Simulation summary

compound  space group  system  theory  computed band gap [eV]
ordered ZnS0.5Se0.5  P3m1  (0001)-plane biaxial strain: +1.6%  HSE  2.63